Ir3InAl2 in P4/mmm, (110) surface plane, film 10.5 angstroms in thickness by GGA-PBEsol → workfunction 4.97 eV
Sc2S2BrI, neutral I monovacancy (V_I) in a sheet, relative to the pure elements, supercell of 36 atoms by HSE (remark: doubtful: it includes the strain energy of another functional's geometry) → defect formation enthalpy ΔHf 2.85 eV
Ba2PdGa2, (001) film, about 11 Å thick (on the ordered crystal's own axes) by r²SCAN → DOS within ~0.2 eV of EF 0.753 states/eV per atom
Sr4HgPb2 in R-3m by HSE (remark: doubtful) → me* 0.36 mₑ
MgO2 in Pa-3, Li substitutional on Mg (Li_Mg), sublattice concentration 1/16 by GGA-PBEsol → substitutional energy 3.13 eV
ScPd6PbGe in P-6 by DFT-LDA → DOS within ~0.4 eV of EF 0.345 states/eV per atom
SrGa2Se2Te2 in Cccm, Cl substitutional on Se (Cl_Se), sublattice concentration 1/8 by r²SCAN → lattice parameter a 6.620 angstrom, lattice parameter b 11.25 angstrom, c 11.50 angstrom, average distance from the dopant site to its 2 nearest neighbors 2.893 angstrom, lattice volume change on a per-atom basis -0.459 %
Sc2TiB6 in P6/mmm, (10-10) surface plane, film 4.6 angstroms in thickness by r²SCAN → workfunction 4.02 eV
Fe2Ir2O7 in Fd-3m by GGA-PBEsol (remark: not the ground state) → DOS within ~0.4 eV of EF 0.844 states/eV per atom, spin polarization P close to the Fermi level -20.63 %, modulus of rigidity (Hill average) 78.48 GPa, E_Hill 206.9 GPa, stiffness matrix element C11 344.1 GPa, stiffness matrix element C12 112.8 GPa
CsK2Au2 in Cmc21, (100) surface plane, film 7.7 angstroms in thickness by GGA-PBEsol → workfunction 1.84 eV
InGaAl2O6 in C2/c, (001) surface plane, film 10.4 angstroms in thickness by rev-vdW-DF2 (remark: doubtful: it includes the strain energy of another functional's geometry) → surface energy σ 1.12 J/m²
Ag4Al5 in C2/m, Pb substitutional on Ag (Pb_Ag) (next to 5 Ag and 7 Al), sublattice concentration 1/12 by OFR2 (remark: doubtful: it includes the strain energy of another functional's geometry) → substitutional energy 1.06 eV
Hf2Al in P63/mmc by GGA-PBEsol → cell volume per atom 19.3 A^3/atom
ordered AlP0.5Sb0.5 in I-42d, (110) surface plane, film 10.3 angstroms in thickness by DFT-LDA (remark: doubtful: it includes the strain energy of another functional's geometry) → surface energy σ 0.86 J/m²
Zr2TiGeO8 in C222, Nb substituting for Ti, 1 in 4 by r²SCAN+D3(BJ) (remark: doubtful: it includes the strain energy of another functional's geometry) → substitutional energy 2.11 eV
BaPdO3 in C2/m, (100) surface plane, film 4.9 angstroms in thickness by GGA-PBEsol → computed lowest direct bandgap 1.679 eV